Simulation summary

Co4BeSi8 (cobalt beryllium silicide) in Pm-3m by DFT (r2SCAN) → formation energy -0.3 eV per atom
Ti-Nb-Fe compound TiNbFe2 in Fm-3m by DFT (PBEsol) → formation energy -0.2 eV per atom
As14Cs8MoS4 in C2 by r2SCAN+rVV10 → formation energy -0.6 eV per atom
RuIrTeO6 in P21 by r2SCAN+rVV10 → formation energy -1.1 eV per atom
AlB4C4Li in P63mc by DFT (r2SCAN) → formation energy -0.2 eV per atom
Au2HfO5 in I41/amd by DFT (r2SCAN) → formation energy -1.2 eV per atom
FeTa3N6 (iron tantalum nitride) in Pna21 by DFT (r2SCAN) → formation energy -0.9 eV per atom
In3NbS6 (indium niobium sulfide) in C2/m by r2SCAN+rVV10 → formation energy -0.9 eV per atom
ScZr3N5 (scandium zirconium nitride) in P21/m, spin-unpolarized by DFT (r2SCAN) → formation energy -1.8 eV per atom
ordered Sn0.5Ge0.5O2 in I41/a by DFT (r2SCAN) → formation energy -1.7 eV per atom
BaAu3GaS4 in Pnna by DFT (r2SCAN) → formation energy -0.8 eV per atom
Bi4Ni6O19 (bismuth nickel oxide) in I23 by DFT (r2SCAN) → formation energy -1.0 eV per atom